[GGA-PBE] hexagonal W6AlSiC4 (No. 187), -1% [1-100] uniaxial strain: near-Fermi-level density of states (DOS, window half-width ≈ 0.4 eV) = 0.610 states/eV per atom
[HSE06@PBE] trigonal Al2SeS (No. 164), keeping the Ga2SeS lattice: calculated E_gap = 1.75 eV
[rVV10] Hg2SSe (Amm2): heat of formation = 0.02 eV per atom
[GGA-PBE] WRu4Ir (Amm2), -3.6% uniaxial strain along [100], other dimensions held: near-Fermi-level density of states (DOS, window half-width ≈ 0.2 eV) = 0.784 states/eV per atom
[MACE-MPA-0 (machine-learned potential)] rhombohedral Sc2GaAlO6 (No. 146): second-order elastic constant C44 = 85.86 GPa, ν (Hill average) = 0.303, vL (polycrystal) = 8.236 km/s, vt (polycrystal) = 4.375 km/s, Debye temperature ΘD from the average sound velocity = 661.8 K
[PET-MAD-S 1.6 (machine-learned potential)] orthorhombic AlNbO4 (No. 44), +3% biaxial strain parallel to (001), zero out-of-plane strain: E_strained − E_unstrained = 26.29 meV per atom, average in-plane stress (tensile positive) = 7.860 GPa
[TASK] orthorhombic ZrGeO4 (No. 65): electron band mass = 0.42 m_e
[GGA-PBEsol] trigonal Cd3MnAs2I2 (No. 156), -1% [1-100] uniaxial strain: largest atomic spin magnetic moment = 4.202 μ_B, E_strained − E_unstrained = 0.395 meV per atom, uniaxial stress (tension positive) = -0.362 GPa
[GGA-PBEsol] orthorhombic HfZr2Ni3Al3 (No. 38), +1.5% (001) biaxial strain: a-axis lattice constant = 3.492 Å, b lattice parameter = 11.98 Å, cell parameter along the c axis = 6.757 Å, D_calc = 7.257 g/cm³, ⟨dNN⟩ = 2.553 Å, distance from aluminum to the closest atom in its first coordination shell = 2.436 Å
[LDA] anatase HfO2 (I41/amd): heat of formation = -3.94 eV per atom [measured: HfO2 (phase not stated): formation enthalpy = -1118 kJ/mol]
[GGA-PBE] trigonal YAl5N6 (No. 156): calculated lowest direct bandgap = 2.657 eV
[PBE0@PBE] CaZn3O4 (Amm2): calculated E_gap = 3.65 eV
[HSE] cubic Sn5Si3 (No. 215), keeping the Sn5Ge3 lattice: calculated E_gap = 0.24 eV
[rSCAN] trigonal La5AlO9 (No. 156): electron band mass = 0.91 m_e
[r²SCAN] TiSnS4, sheet, +3% biaxial strain in its plane: lowest q = 0 optical phonon frequency ν_opt (minus sign if imaginary) = -119.1 1/cm
[PET-OMat-S (machine-learned potential)] trigonal BaSrIn4Sb4 (No. 164): average volume per atom = 36.0 Å³/atom